Calculated properties

LDA (VWN) run on ordered WS0.5Se1.5 (space group P-3m1), ordered P-3m1 structure with 5% unlike-atom pairs (remark: doubtful: it includes the strain energy of another functional's geometry) finished: energy relative to the P-3m1 ordering with 20% unlike pairs = 0.179 meV atom⁻¹